Computed values

We ran r2SCAN on CaTi4Sn3O12 (#59) and found that its average surface energy of the equilibrium crystal shape is 0.72 J m-2, its surface area fraction of the dominant form on the equilibrium crystal shape is 37 %, its Wulff shape flatness is 1.12, its elongation of the crystal's equilibrium form is 1.19, its sphericity of the equilibrium crystal shape is 0.87 and its formation energy of a 5-nanometer particle is -2.621 eV atom⁻¹. We ran r2SCAN+rVV10 on Cu2MgSnTe4 (#121) and found that its V/N is 29.5 Å^3/atom.